the gas-phase reaction Ru(chd)(CO)2 + Si(OH)(OSiH3)3 → RuH(OSi(OSiH3)3)(chd)(CO)2, second reactant: a molecular model of a lone silanol; surface modeled: silica; chd: 1,3-cyclohexadiene by ωB97X-D3(BJ) => Hirshfeld charge of Ru in the first reactant 0.30 e, H–O interatomic distance for the bond undergoing reaction in the second reactant 0.96 Å, MBO of the reacting H–O bond in reactant 2 0.93
oxidative addition step from Ru(dmbd)(CO)₂ and SiH₂Cl₂ to Ru(SiH₂Cl)(dmbd)Cl(CO)₂ (gas phase), dmbd: 2,3-dimethylbutadiene by ωB97X-D3(BJ) => Hirshfeld charge of Ru in the first reactant 0.30 e, Si–Cl interatomic distance for the bond undergoing reaction in the second reactant 2.04 Å, MBO of the reacting Si–Cl bond in reactant 2 1.18, Hirshfeld charge on Si in the second reactant 0.35 e
gas-phase oxidative addition Ru(chd)(CO)2 + CH4 → RuH(CH3)(chd)(CO)2, chd: 1,3-cyclohexadiene by ωB97X-D3(BJ) => Hirshfeld charge of Ru in the first reactant 0.30 e, C–H interatomic distance for the bond undergoing reaction in the second reactant 1.10 Å, MBO of the reacting C–H bond in reactant 2 1.00, Hirshfeld charge on C in the second reactant -0.17 e
gas-phase reaction Ru(dmbd)(CO)2 + Si(OH)(NH2)3 → RuH(OSi(NH2)3)(dmbd)(CO)2, second reactant: a molecular model of a silanol on nitride; surface modeled: silicon nitride; dmbd: 2,3-dimethylbutadiene by ωB97X-D3(BJ) => Hirshfeld charge of Ru in the first reactant 0.30 e, H–O interatomic distance for the bond undergoing reaction in the second reactant 0.96 Å, MBO of the reacting H–O bond in reactant 2 0.94